Calculated properties

crystal & symmetry & case & method & remark & electron effective mass [m₀] & measured \\
\hline
rutile SnO2 & P42/mnm & - & WC & doubtful: the gap is so narrow that the bands may be inverted & 0.13 & electron mass = 0.24 m_e (rutile) \\
Ga3AlN4 & P3m1 & +0.8% uniaxial strain along [0001] & DFT (r2SCAN) & - & 0.22 & - \\
Cd$_5$MgTe$_6$ & C222 & - & DFT (LDA) & - & 0.07 & - \\
ordered Cd$_{0.2}$Zn$_{0.8}$S$_{0.4}$Se$_{0.6}$ & R3m & +1.2% (0001) biaxial strain & DFT-PBEsol & - & 0.11 & - \\
C$_5$H$_9$NO$_6$S & P$\bar{1}$ & under uniaxial strain of +3% in the [001] direction, other dimensions fixed & r2SCAN+D3(BJ) & doubtful & 4.84 & - \\
PbSnAlKO$_6$ & R3 & - & mBEEF & - & 0.27 & - \\
C$_2$Cl$_{16}$Si$_6$ & P$\bar{1}$ & at 3 GPa & r2SCAN+D3(BJ)-ATM & - & 1.03 & - \\
YScAl2N4 & R3m & - & DFT (r2SCAN) & - & 0.39 & - \\
Ga2S2Te & I41md & +1% uniaxial strain along [100] & TASK & doubtful: the cell may not be fully relaxed & 0.53 & - \\
C$_6$H$_6$N$_2$O$_2$ & Pna2$_1$ & at 4 GPa & PBEsol+D3 & - & 2.17 & - \\
Cd2Ge3O8 & C2/m & +2.4% uniaxial strain along [100] & DFT (r2SCAN) & - & 0.25 & - \\
Sr2NiF6 & P-3m1 & - & DFT (r2SCAN) & doubtful & 4.91 & - \\
Ag$_2$MnMgCs$_2$S$_4$ & C222 & - & DFT-PBEsol & - & 0.75 & - \\
HgCu$_2$SiS$_2$TeSe & P1 & -4.5% (001) biaxial strain & DFT-PBEsol & - & 0.09 & - \\
SnAl$_2$S & I$\bar{4}$2d & - & DFT (r2SCAN) & - & 0.33 & - \\
BaKP & F$\bar{4}$3m & -1.2% (110) biaxial strain & DFT-PBEsol & - & 0.26 & - \\
Zn$_5$MgSe$_6$ & R32 & - & DFT-PBEsol & - & 0.11 & - \\
Ga$_5$InP$_2$As$_4$ & Pm & -1.2% (001) biaxial strain & hybrid DFT (HSE06) & - & 0.08 & - \\
CH$_3$F & P2$_1$/c & at 4 GPa & DFT (LDA) & doubtful: the cells may differ in a second way, such as a distortion that only some of them made, so their differences needn't come from the stated change & 0.95 & - \\
3R-CuLaO$_2$ & - & +1.5% (11$\bar{2}$0) biaxial strain & DFT-PBEsol & - & 0.77 & - \\
Ba$_3$SSe$_2$ & Immm & - & DFT (r2SCAN) & doubtful & 0.43 & - \\
PbSbAsO$_6$ & P312 & constrained to the BaSbAsO$_6$ lattice & DFT (r2SCAN) & - & 0.35 & - \\
Sr4CuAuAs2 & P4/mmm & - & DFT (r2SCAN) & - & 0.16 & - \\
CuMgRbTe$_2$ & I$\bar{4}$m2 & - & DFT (LDA) & - & 0.15 & - \\